KCr3O8 [C2/m]
functional: r²SCAN+U
K-site V_zz: -2.34 ×10²¹ V/m²
potassium electric field gradient (EFG) asymmetry parameter: 0.03
K quadrupolar coupling constant C_Q (absolute value): 3.41 MHz
highest nuclear quadrupole resonance frequency of potassium: 1.70 MHz

AlNbPt2 [P4/mmm, no. 123]
functional: r²SCAN
mean net atomic charge of Pt from Bader analysis: -1.66 e
mean net atomic charge of Nb from Bader analysis: 1.11 e
mean net atomic charge of Al from Bader analysis: 2.21 e

InGeTe [R-3m]
functional: r²SCAN+rVV10
ε′(633 nm): 16
imaginary relative permittivity (2nk) at 633 nm: 3.9

Pt12Mn3Cr [P4/mmm, no. 123]
functional: r²SCAN
3d orbital population per Cr atom (occupied states): 4.9
occupied Cr 3d band centre relative to E_F: -2.17 eV
3d orbital population per Mn atom (occupied states): 5.5
occupied Mn 3d band centre relative to E_F: -2.86 eV
5d orbital population per Pt atom (occupied states): 9.0
occupied Pt 5d band centre relative to E_F: -3.52 eV

Bi10Au4Pd [R-3m, no. 166]
functional: r²SCAN+rVV10
formation energy per atom: -0.02 eV per atom

C8H18BrLiN2O4 [Fdd2]
functional: r²SCAN+rVV10
B_0: 15 GPa

YTaGa [P4/nmm]
functional: r²SCAN
plasma frequency ω_p: 3.48 eV
v_F,rms: 5.42 ×10⁵ m/s
electrical resistivity times electron MFP: 23.5 ×10⁻¹⁶ Ω m²
ω_p,min: 0.86 eV
largest principal value of ω_p: 4.22 eV
ρλ product along the best axis: 16.2 ×10⁻¹⁶ Ω m²

C16H14S2 [P-1, no. 2]
functional: r²SCAN+rVV10
m_h* (5° from a): 1.9 mₑ
effective mass of holes at an angle of 18° to [011]: 10 mₑ
effective mass of holes at 21° to the ac-plane normal: 20 mₑ

Ga4HgP4Se [R3m, no. 160]
functional: r²SCAN
average QTAIM atomic volume of Hg: 24.8 Å3
average QTAIM atomic volume of Ga: 15.0 Å3
average QTAIM atomic volume of P: 26.0 Å3
average QTAIM atomic volume of Se: 27.9 Å3

ordered Ba0.5Sr0.5Nb2O6 [P4/mmm, no. 123]
functional: r²SCAN
energy above hull (E_hull): 86 meV atom⁻¹
cohesion energy: 6.58 eV per atom
ρ: 5.21 g cm⁻³

Pt3La2Si [Pmm2, no. 25]
functional: r²SCAN
B_0: 110 GPa

RaAmC2O6F [R-3m, no. 166]
functional: r²SCAN
effective DOS N_v (T = 300 K): 6.1e+20 cm⁻³
energy separation to the next valence band of the same spin: 0.00 eV
magnitude of the VBM offset between spin channels: 1.02 eV

Zn4Sr5 [C2/m, no. 12]
functional: r²SCAN
reflectivity at 450 nm: 56 %
reflectivity at 550 nm: 67 %
reflectivity at 633 nm: 70 %
reflectivity at 650 nm: 71 %

MoBiF6 [R-3, no. 148]
functional: r²SCAN+U
effective DOS N_v (T = 300 K): 2.5e+20 cm⁻³
energy separation to the next valence band of the same spin: 0.05 eV
magnitude of the VBM offset between spin channels: 1.87 eV

UCu3K2S5 [Cmcm, no. 63]
functional: r²SCAN
3p orbital population per K atom (occupied states): 6.0
occupied K 3p band centre relative to E_F: -14.17 eV
3d orbital population per Cu atom (occupied states): 9.7
occupied Cu 3d band centre relative to E_F: -2.22 eV
6d orbital population per U atom (occupied states): 2.6
5f orbital population per U atom (occupied states): 2.9

Ga2Pt4Y3 [C2/m, no. 12]
functional: r²SCAN
optical absorption per unit volume of a small spherical particle in water between 400 and 700 nm: 23 μm²/μm³
optical absorption per unit volume of a small spherical particle in water between 700 and 1350 nm: 5.7 μm²/μm³